DFT results

Within PBEsol, K3Na2I5 [Immm] is found to have a hole mass (harmonic mean over directions) of 1.161 m_e, a shear modulus (Hill average) of 6.90 GPa, a Young's modulus (Hill average) of 17.73 GPa, a Poisson's ratio (Hill average) of 0.285 and a longitudinal speed of sound in a polycrystal of 2.597 km/s.
Sb2Te2O7 [C2/m] was studied in r2SCAN (remark: doubtful: two programs disagree under PBEsol), where its hole mass (harmonic mean over directions) equals 1.068 m_e.